DFT results

Within PBEsol ΔSCF on r²SCAN+rVV10 geometries, a Si atom (bonded to 2 H, and to 2 Ni of the surface) of intact adsorbed SiH4 on clean NiAl(110) surface (adsorbed at an areal density of 1.08/nm²) (remark: not checked against measurements; partly dissociated, with a bond stretched by over 18%) is found to have a core-level Si 2p3/2 binding-energy shift (relative to Si bonded to 4 H in gaseous SiH4, after adding the adsorbate-free surface's work function) of -2.10 eV. A Si atom (in C2H7O3Si; bonded to 3 O, and to O of the surface) of the adsorbed product of the step O-Si(nPr)(OMe)2* + H2O → O-Si(OH)(OMe)2* + C3H8 (earlier: Si(nPr)(OMe)3 binds at O-H and loses OMe as MeOH) on (101)-oriented α-cristobalite SiO2 with a single-silanol surface concentration of 4.9 × 10¹⁴ cm⁻² (adsorbed at an areal density of 0.61/nm²) was studied in PBEsol ΔSCF on r²SCAN+rVV10 geometries (remark: not checked against measurements; the product may have lower forms), where its core-level Si 2p3/2 binding-energy shift (relative to Si bonded to 3 O and C in gaseous Si(nPr)(OMe)3) equals 1.12 eV. Within HSE06 ΔSCF on r²SCAN+rVV10 geometries, a Si atom (bonded to 3 C and N) of intact adsorbed SiMe3(NMe2) on Si(100)-(2×1), with one F on each dimer atom (coverage 0.85 per nm²) (remark: not checked against measurements) is found to have a core-level Si 2p3/2 binding-energy shift (relative to Si bonded to N and 3 C in gaseous SiMe3(NMe2)) of 1.45 eV. A Si atom (bonded to 4 Cl, and to N of the surface) of intact adsorbed SiCl4 on amorphous Si3N4 with 4.3 NH2 and 4.3 NH per nm² (coverage 0.86 per nm²) was studied in PBEsol ΔSCF on r²SCAN+rVV10 geometries (remark: not checked against measurements; one small patch, and a learned potential made the glass; the surface is metastable, as it has a lower form; a bond of the surface opens), where its core-level Si 2p3/2 binding-energy shift (relative to Si bonded to 4 Cl in gaseous SiCl4) equals -3.40 eV. A Si atom (bonded to H and 3 C) of intact adsorbed SiHMe3 on (2×2)-O_fcc/Ir(111) at θ_O = 0.25 (adsorbed at an areal density of 0.98/nm²) was studied in r²SCAN ΔSCF on r²SCAN+rVV10 geometries (remark: not checked against measurements; at best metastable, as a reacted form is lower), where its core-level Si 2p3/2 binding-energy shift (relative to Si bonded to H and 3 C in gaseous SiHMe3, after adding the adsorbate-free surface's work function) equals -0.20 eV, its initial-state part of the Si 2p3/2 shift (relative to Si bonded to H and 3 C in gaseous SiHMe3, after adding the adsorbate-free surface's work function) equals 2.29 eV and its final-state (screening) part of the Si 2p3/2 shift (relative to Si bonded to H and 3 C in gaseous SiHMe3, after adding the adsorbate-free surface's work function) equals -2.49 eV. Within r²SCAN ΔSCF on r²SCAN+rVV10 geometries, a Si atom (bonded to O and 3 C) of intact adsorbed SiMe3(OMe) on bare Mo(110) (coverage 0.89 per nm²) (remark: not checked against measurements; the hole is probably overscreened in this small cell) is found to have a core-level Si 2p3/2 binding-energy shift (relative to Si bonded to O and 3 C in gaseous SiMe3(OMe), after adding the adsorbate-free surface's work function) of 0.09 eV and a final-state (screening) part of the Si 2p3/2 shift (relative to Si bonded to O and 3 C in gaseous SiMe3(OMe), after adding the adsorbate-free surface's work function) of -1.82 eV. Within PBEsol ΔSCF on r²SCAN+rVV10 geometries, a Si atom (bonded to H and 3 C) of intact adsorbed SiHMe3 on bare Ru(0001) (coverage 0.99 per nm²) (remark: not checked against measurements; at best metastable, as a reacted form is lower) is found to have a core-level Si 2p3/2 binding-energy shift (relative to Si bonded to H and 3 C in gaseous SiHMe3, after adding the adsorbate-free surface's work function) of -0.80 eV. Within HSE06 ΔSCF on r²SCAN+rVV10 geometries, a Si atom (in C3H9Si; bonded to 3 C, and to O of the surface) of the adsorbed product of the step O-H* + SiMe3(NMe2) → O-SiMe3* + HNMe2 on hydroxylated MgO(111), with 13.1 bridging OH per nm² (coverage 1.09 per nm²) (remark: not checked against measurements; the product may have lower forms) is found to have a core-level Si 2p3/2 binding-energy shift (relative to Si bonded to N and 3 C in gaseous SiMe3(NMe2)) of -1.69 eV.